Simulation summary

bare C54-TiSi2(001), surface Ti atom (bonded to 8 Si, and to Cl and Mo of the adsorbate; level with the adsorbate-free surface's top heavy atom) beside intact adsorbed MoOCl4, coverage 0.64 per nm² by r2SCAN on r2SCAN+rVV10 geometries (remark: the thin slab distorts; the surface is metastable, as it has a lower form; partly dissociated, with a bond stretched by over 18%; at best metastable, as a reacted form is lower) → Bader charge on Ti in the ground state 1.37 e, Bader charge on Ti in the core-hole state, including the charge of the hole 0.96 e
trigonal Nb$_{2}$N in P$\bar{3}$1m, Ti$_{i}$ migration by r2SCAN → q$_{Bader}$(Ti) at the transition state 0.57 e, transition-state titanium magnetic moment 0 μB, saddle-point relaxation volume 17.1 Å^3, minimum Ti-N distance at the transition state 2.12 Å, minimum Ti-Nb distance at the transition state 2.19 Å